Within HSE06 hybrid DFT, Al₃As₅GaIn in No. 8 is found to have a computed min. direct gap of 1.893 eV.